DFT results

AM05 predicts that FeNiO6Sr2 (P4/mmm) (remark: doubtful: it includes the strain energy of another functional's geometry) has a heat of formation of -1.74 eV per atom.
PBE predicts that BaSrCrBiSe6 (F-43m) has a length of lattice vector a of 10.53 Å, a volumetric mass density of 5.459 g cm⁻³ and a ⟨d_NN⟩ of 2.751 Å.
PBE predicts that AlBiO3 (C2/m) has a heat of formation of -1.92 eV per atom.
rev-vdW-DF2 gives ReSe4Sn (P-6m2) an atomic volume of 23.0 Å³ per atom.